First-principles data

compound	symmetry	functional	result
LaY4Al2	R-3m	DFT (r2SCAN)	closest Y–Al contact distance 2.98 angstrom; closest La–Al contact distance 3.36 angstrom
V2Ni9Al	P4/mmm	DFT (r2SCAN)	closest V–Ni contact distance 2.44 angstrom; distance between nearest nickel atoms 2.48 angstrom; closest Ni–Al contact distance 2.49 angstrom
SrAg3Al	Cmcm	DFT (r2SCAN)	closest Ag–Al contact distance 2.70 angstrom; closest Sr–Ag contact distance 3.21 angstrom
Ni5PdPt6	Cmmm	DFT (r2SCAN)	closest Ni–Pt contact distance 2.59 angstrom; closest Pd–Pt contact distance 2.71 angstrom
TlPb3S4	Pmmm	r2SCAN+rVV10	closest Pb–S contact distance 2.94 angstrom; closest Tl–S contact distance 2.94 angstrom
Cs3PdH7	P4/mbm	DFT (r2SCAN)	closest Pd–H contact distance 1.63 angstrom; closest Cs–H contact distance 3.05 angstrom
Zr3RhCu2	Cmmm	DFT (r2SCAN)	closest Zr–Cu contact distance 2.78 angstrom; closest Zr–Rh contact distance 2.81 angstrom
KBe2P3O10	C2/c	DFT (r2SCAN)	closest P–O contact distance 1.50 angstrom; closest Be–O contact distance 1.61 angstrom; closest K–O contact distance 2.82 angstrom